Computed values

compound	symmetry	method	formation energy [eV per atom]
kurgantaite SrCaB5O9Cl·H2O	-	r²SCAN	-2.6
FeGe2 (iron digermanide)	Fm-3m	r²SCAN	0.2
cesium silver thorium telluride (CsAgThTe3)	Cmcm	r²SCAN+rVV10	-1.2
PrPdIn	P-62m	r²SCAN	-0.9